Simulation summary

- c-diindium trioxide, complex of a C atom occupying an O lattice site and a Ti atom occupying an In lattice site: PBE0 (2+/1+) thermodynamic transition level above the valence band edge 2.79 eV
- (010) orthorhombic Sn4Pt surface (space group Ccce), outermost layer 2 Sn, subsurface Pt: r2SCAN outward shift δz of outer Sn atoms with respect to mid-slab -0.07 angstrom
- (110) monoclinic CdGeAsP surface (space group Cc), outermost layer half a layer of As, subsurface Cd, from the bulk band edges: r2SCAN ionization potential 4.54 eV
- M'-type lutetium orthotantalate, Mn atom occupying a Ta lattice site: r²SCAN with HSE06 band edges (remark: further charges may be stable) (2-/3-) thermodynamic transition level above the valence band edge 4.21 eV, (2-/3-) thermodynamic transition level below the conduction band edge 1.55 eV
- orthorhombic GaYBa2Te5 (space group Cmc21), Ba monovacancy, Wyckoff site 4a, x = 0, y = 0.13, z = 0.36: r²SCAN+rVV10 with HSE06 band edges (remark: further charges may be stable) zero-phonon line for electron capture in charge state -1 0.48 eV, Franck–Condon shift for electron capture at charge -1 0.37 eV, mean phonon energy of the q → q − 1 electron-capture transition with q = -1 14 meV, lower bound to the Huang-Rhys S factor for electron capture at a centre in charge state -1 26.3, classical activation energy for non-radiative electron capture by a centre of charge -1 0.01 eV
- 2H-CuScO2 (space group P63/mmc), C on O's site: r²SCAN with HSE06 band edges (remark: further charges may be stable) zero-phonon line for electron capture in charge state 0 1.92 eV, Franck–Condon shift for electron capture at charge 0 0.56 eV, mean phonon energy of the q → q − 1 electron-capture transition with q = 0 57 meV, lower bound to the Huang-Rhys S factor for electron capture at a centre in charge state 0 9.8, classical activation energy for non-radiative electron capture by a centre of charge 0 0.83 eV, peak emission energy E_em for electron capture at charge 0 (if radiative) 1.36 eV
- monoclinic HfO2 (space group P21/c), Lu on Hf's site next to interstitial Li: r2SCAN (remark: some electrons of Lu_Hf–Li_i(-1) may be the host's own) (0/1-) thermodynamic transition level above the valence band edge 4.72 eV
- (10-14) rhombohedral CdMgSe2 surface (space group R3m), outermost layer half a layer of MgCd, subsurface 2 Se: r²SCAN+rVV10 average surface energy 0.74 J/m², energy of filled surface states above the top of the valence band 0.34 eV, mean surface stress (f_xx + f_yy)/2 (tension positive) -0.3 N/m
- rhombohedral GaCdSbS (space group R3m), N atom occupying a S lattice site, in the growth regime where the defect forms most readily: r²SCAN+rVV10 with HSE06 band edges formation energy (E_F = E_g/2) 1.67 eV
- rhombohedral ScEr3K4O8 (space group R-3m), Er-on-K antisite defect, Wyckoff site 3a, x = 0, y = 0, z = 0: r²SCAN with HSE06 band edges (remark: further charges may be stable) emission bandwidth at 300 K for hole capture by a center of charge +1 0.69 eV
- Bi2P4O13 (space group C2/c), Sn on Bi's site, in the growth that favours it most: r²SCAN with HSE06 band edges (remark: further charges may be stable) energy of formation for net charge +1 with the electron chemical potential at the VBM -1.25 eV, energy of formation for net charge 0 with the electron chemical potential at the VBM 1.56 eV, energy of formation for net charge -1 with the electron chemical potential at the VBM 4.26 eV
- alpha-quartz SiO2 (space group P3221), C on O's site next to Ga on Si's site: r2SCAN (remark: C_O–Ga_Si can rearrange into a lower defect) (0/1-) thermodynamic transition level above the valence band edge 3.16 eV, (1-/2-) thermodynamic transition level above the valence band edge 5.08 eV